Computed values

DFT (PBEsol) run on Ba2HfTiO6 (Fm-3m) finished: high-frequency dielectric constant ε_∞ = 5.57, min. optical phonon freq. (Γ point) = 117 cm-1, wavenumber of the highest vibrational mode at the Brillouin zone center with TO–LO splitting = 784 cm-1, average frequency of the IR-active modes = 145 cm-1
hybrid DFT (HSE06) run on K2NbSbO6 (I4/mmm) finished: high-frequency dielectric constant ε_∞ = 4.24, min. optical phonon freq. (Γ point) = 122 cm-1, wavenumber of the highest vibrational mode at the Brillouin zone center with TO–LO splitting = 878 cm-1, average frequency of the IR-active modes = 168 cm-1
DFT (r2SCAN) run on Ba2GeP2 (P21/c) finished: high-frequency dielectric constant ε_∞ = 9.48
DFT (r2SCAN) run on NaBO2 (P6_3/m) finished: high-frequency dielectric constant ε_∞ = 2.12, minimum optical vibrational frequency = 79 cm-1, wavenumber of the highest vibrational mode at the Brillouin zone center with TO–LO splitting = 1556 cm-1, 1/ε_∞ − 1/ε_0 = 0.245
DFT (PBEsol) run on SmBiV2O8 (I-4m2) finished: high-frequency dielectric constant ε_∞ = 5.02, min. optical phonon freq. (Γ point) = 78 cm-1, wavenumber of the highest vibrational mode at the Brillouin zone center with TO–LO splitting = 929 cm-1, width of the negative-permittivity region between 770 and 1250 cm⁻¹ = 104 cm-1
DFT (PBEsol) run on NbO2(ClO2) (P2_1) finished: high-frequency dielectric constant ε_∞ = 5.00, min. optical phonon freq. (Γ point) = 43 cm-1, wavenumber of the highest vibrational mode at the Brillouin zone center with TO–LO splitting = 913 cm-1, total width Δω of the hyperbolic spectral ranges = 647 cm-1, lowest IR-active phonon frequency = 43 cm-1
DFT (r2SCAN) run on BaWO2F4 (Cm) finished: high-frequency dielectric constant ε_∞ = 2.72, min. optical phonon freq. (Γ point) = -31 cm-1, wavenumber of the highest vibrational mode at the Brillouin zone center with TO–LO splitting = 993 cm-1
DFT (r2SCAN) run on FeAsS (P2_1) finished: high-frequency dielectric constant ε_∞ = 19.75, minimum optical vibrational frequency = 149 cm-1, wavenumber of the highest vibrational mode at the Brillouin zone center with TO–LO splitting = 462 cm-1, greatest of the three principal refractive indices = 4.48, ⟨Z*⟩(Fe) = -4.89 e
DFT (r2SCAN) run on CsAsO3 (Cmc2_1) finished: high-frequency dielectric constant ε_∞ = 2.48, min. optical phonon freq. (Γ point) = -35 cm-1, wavenumber of the highest vibrational mode at the Brillouin zone center with TO–LO splitting = 980 cm-1
DFT (r2SCAN) run on epsilon-MoO3 finished: high-frequency dielectric constant ε_∞ = 5.07 [observed: MoO3 (Pnma): electronic permittivity 5.7]
DFT (r2SCAN) run on Cu2As3P (P-1) finished: high-frequency dielectric constant ε_∞ = 18.36, min. optical phonon freq. (Γ point) = 61 cm-1, wavenumber of the highest vibrational mode at the Brillouin zone center with TO–LO splitting = 361 cm-1
DFT (r2SCAN) run on NaSnSbTe3 (P3m1) finished: high-frequency dielectric constant ε_∞ = 20.09
DFT (r2SCAN) run on Ba(N3)Cl (P2_1/m) finished: high-frequency dielectric constant ε_∞ = 3.08, min. optical phonon freq. (Γ point) = 63 cm-1, wavenumber of the highest vibrational mode at the Brillouin zone center with TO–LO splitting = 2209 cm-1, average frequency of the IR-active modes = 132 cm-1
DFT (r2SCAN) run on LiAlI4 (I-4) finished: high-frequency dielectric constant ε_∞ = 3.45
DFT (r2SCAN) run on Na2HfF6 (P-31m) finished: high-frequency dielectric constant ε_∞ = 2.00, min. optical phonon freq. (Γ point) = 84 cm-1, wavenumber of the highest vibrational mode at the Brillouin zone center with TO–LO splitting = 589 cm-1
DFT (r2SCAN) run on TlF (Pmmn) finished: high-frequency dielectric constant ε_∞ = 4.32
DFT (r2SCAN) run on tetragonal TlReO4 finished: high-frequency dielectric constant ε_∞ = 3.56, min. optical phonon freq. (Γ point) = 39 cm-1, wavenumber of the highest vibrational mode at the Brillouin zone center with TO–LO splitting = 987 cm-1
DFT (r2SCAN) run on InGaTe5 (I-4) finished: high-frequency dielectric constant ε_∞ = 12.77
DFT (r2SCAN) run on Sc2UO6 (P-31m) finished: high-frequency dielectric constant ε_∞ = 5.32, minimum optical vibrational frequency = 129 cm-1, wavenumber of the highest vibrational mode at the Brillouin zone center with TO–LO splitting = 745 cm-1, greatest of the three principal refractive indices = 2.31, max. principal BEC of Sc = 4.69 e
DFT (r2SCAN) run on PdP4S3 (I-43m) finished: high-frequency dielectric constant ε_∞ = 5.11
DFT (r2SCAN) run on Ba3WO5Cl2 (Amm2) finished: high-frequency dielectric constant ε_∞ = 3.39
DFT (r2SCAN) run on macedonite (PbTiO3) finished: high-frequency dielectric constant ε_∞ = 5.94, min. optical phonon freq. (Γ point) = 99 cm-1, wavenumber of the highest vibrational mode at the Brillouin zone center with TO–LO splitting = 860 cm-1 [observed: electronic permittivity 6.25]
DFT (r2SCAN) run on YB3O6 (P-6c2) finished: high-frequency dielectric constant ε_∞ = 2.25, min. optical phonon freq. (Γ point) = -41 cm-1, wavenumber of the highest vibrational mode at the Brillouin zone center with TO–LO splitting = 1535 cm-1
DFT (r2SCAN) run on Cs2UO4 (I4/mmm) finished: high-frequency dielectric constant ε_∞ = 3.80, min. optical phonon freq. (Γ point) = 67 cm-1, wavenumber of the highest vibrational mode at the Brillouin zone center with TO–LO splitting = 757 cm-1, average frequency of the IR-active modes = 158 cm-1